First-principles data

Ca8Mn3N8 (C2/m) was studied in r²SCAN, where its magnetic moment per atom equals 0.1 μB per atom.
Within r²SCAN+rVV10, C₆H₈CoO₄ (C2/c) is found to have a magnetic moment per atom of 0.2 μB per atom.